DFT results

Sn₂Ge₅ (space group P1, #1); r2SCAN+SOC; average DOS within approximately ±0.4 eV of the Fermi level: 0.043 states/eV per atom
Sc₆Sn₂O (space group P-3m1, #164), neutral antisite Sn on the Sc sublattice (Sn_Sc), periodic cell with 27 atoms; r2SCAN (remark: doubtful: the result may have an error that comes from the set-up or the analysis); mean radial displacement of the defect's first coordination shell (positive outward): 0.256 Å
LaY2InO (space group P4/mmm), neutral La-on-In antisite, 30-atom cell, from the pure elements; PBEsol; energy of formation: 2.47 eV
Ca₃VN₃ (space group Cmcm, #63), vanadium-site Co (Co_V), on 1 of 4 sublattice sites; PBEsol; net μ_spin per cell: 2 Bohr magnetons; largest atomic spin magnetic moment: 1.183 Bohr magnetons
In5As3Sb2 (space group C2/m), (100) surface, 9.3 Å film; HISS+SOC; average DOS within approximately ±0.2 eV of the Fermi level: 0.377 states/eV per atom
TmPtSb (space group F-43m, #216); HSE06 (remark: doubtful: the cells may be in different spin or electronic states, so their differences needn't come from the stated change); average DOS within approximately ±0.4 eV of the Fermi level: 1.460 states/eV per atom; spin polarization around the Fermi energy: -92.48 %; largest atomic spin magnetic moment: 1.824 Bohr magnetons
Nb₄AlSiC₂ (space group P-6m2, #187), (11-20) facet, 7.8-Å-thick slab; HSE06; WF: 3.75 eV
Ta2Mo2C3 (space group P-1), neutral Mo vacancy, 28-atom cell; r2SCAN; mean radial displacement of the defect's first coordination shell (positive outward): -0.005 Å; largest displacement of a host atom: 0.101 Å